crystal	case	theory	remark	¹⁷O C_Q [MHz]
amorphous InGaZnO4 of low density (4.75 g/cm³)	O atom (bonded to 1 In, 1 Ga and 1 Zn; 3.70 Å from the defect) at an O vacancy (charge 0; the missing O was bonded to 3 In; nearest metals In at 1.8 Å, In at 1.9 Å, In at 2.3 Å, Ga at 3.2 Å and Zn at 3.6 Å)	HSE06 on r²SCAN geometries	such values missed their lab check; a learned potential made the glass	3.96